Formula & Space group & lab value & Theory & Result \\
\hline
C$_4$H$_{12}$N$_2$O$_{13}$Sr$_2$ & P$\bar{1}$ & - & r²SCAN+rVV10 shifted to the HSE06 gap & refractive index at 589 nm in a direction 24° from the a axis 1.54; principal refractive index at 589 nm approximately along b* 1.57; refractive index n for 589 nm light polarised at 26° to the c axis 1.59 \\
I8 Mg1 Mn3 & R$\bar{3}$m & - & r²SCAN+U+rVV10 shifted to the HSE06 gap & RI at 589 nm (polarization ⊥ c) 2.25; refractive index at 589 nm for light polarized along c 2.18 \\
Cl6 Cr1 K1 Y1 & C2/c & - & r²SCAN+U+rVV10 shifted to the HSE06 gap & refractive index n for 589 nm light polarised at 35° to the c axis 1.65; refractive index at 589 nm in a direction 38° from the a axis 1.69; refractive index n along [010] at λ = 589 nm 1.69 \\
Bi2O3 & P-3m1 & Bi2O3 (P21/c): refractive index 2.45 (at 589 nm) & r²SCAN shifted to the HSE06 gap+SOC & RI at 589 nm (polarization ⊥ c) 3.30; refractive index at 589 nm for light polarized along c 3.24 \\
Al2 Fe3 Si3 & P$\bar{1}$ & - & r²SCAN shifted to the HSE06 gap & 589 nm refractive index along an indicatrix axis inclined at 30° to b 4.19; refractive index n for 589 nm light polarised at 39° to the c axis 4.81; refractive index at 589 nm in a direction 38° from the a axis 5.65 \\
Ba1 Mn3 O24 Sr7 Ti5 & Cm & - & r²SCAN+U shifted to the HSE06 gap & refractive index at 589 nm for light polarized along c 2.46; refractive index n along [010] at λ = 589 nm 2.55; a-axis refractive index at 589 nm 2.56 \\
Br9 Nb3 Tl2 & C2/m & - & r²SCAN+rVV10 shifted to the HSE06 gap & refractive index n along [010] at λ = 589 nm 2.41; n(589 nm) nearly ⊥ ab 2.44; refractive index at 589 nm in a direction 8° from the a axis 2.54 \\
K2UO2I4 & C2/m & - & r²SCAN shifted to the HSE06 gap+SOC & refractive index n for 589 nm light polarised at 44° to the c axis 1.85; refractive index at 589 nm in a direction 46° from the a axis 2.15; refractive index n along [010] at λ = 589 nm 2.22 \\
Cl3 Sb1 & Pnma & - & r²SCAN+rVV10 shifted to the HSE06 gap & a-axis refractive index at 589 nm 2.01; refractive index n along [010] at λ = 589 nm 2.14; refractive index at 589 nm for light polarized along c 2.07 \\
Al1 Ge1 H1 Sr1 & P3m1 & - & r²SCAN shifted to the HSE06 gap & RI at 589 nm (polarization ⊥ c) 4.35; refractive index at 589 nm for light polarized along c 3.79 \\
Ag1 Ba1 Bi1 Se3 & P2$_1$/m & - & r²SCAN+rVV10 shifted to the HSE06 gap & index of refraction at 589 nm approximately perpendicular to the bc-plane 3.33; refractive index n for 589 nm light polarised at 3° to the c axis 3.39; refractive index n along [010] at λ = 589 nm 3.53 \\
Ba6 Br2 H1 N3 & P$\bar{3}$m1 & - & r²SCAN+rVV10 shifted to the HSE06 gap & RI at 589 nm (polarization ⊥ c) 2.49; refractive index at 589 nm for light polarized along c 2.52 \\